Computed values

## Ga3Al2N2Sb3 in Imm2
GGA-PBE results
DOS within ~0.2 eV of EF: 0.152 states/eV per atom

## TiNbSi4 in F222, (100)-plane biaxial strain: +0.5%
GGA-PBEsol results
DOS within ~0.2 eV of EF: 0.264 states/eV per atom
strain energy per atom: 0.811 meV per atom
⟨σ∥⟩ (tension positive): 2.043 GPa

## Ag3Ni3Sn2 in Pmm2
GGA-PBE results
DOS within ~0.2 eV of EF: 0.661 states/eV per atom

## Ta2Co3Ag in R-3m
optB88-vdW results
DOS within ~0.2 eV of EF: 1.318 states/eV per atom

## TiNbCN in R3m, shear strain of +3.38% between the [1-100] and [0001] directions
RPBE results
DOS within ~0.2 eV of EF: 0.355 states/eV per atom

## IrPt in R-3m, (10-10)-plane biaxial strain: +3%
GGA-PBEsol results
DOS within ~0.2 eV of EF: 1.436 states/eV per atom
average vF: 4.487 10⁵ m/s
strain energy per atom: 40.39 meV per atom
⟨σ∥⟩ (tension positive): 14.00 GPa

## GeSi3C6 in Cm, (001)-plane biaxial strain: -2%
AM05 results
DOS within ~0.2 eV of EF: 0.168 states/eV per atom

## Co2ZrSi2 in I4/mmm, (001)-plane biaxial strain: -2%
GGA-PBE results
DOS within ~0.2 eV of EF: 0.468 states/eV per atom
strain energy per atom: 12.49 meV per atom
⟨σ∥⟩ (tension positive): -7.557 GPa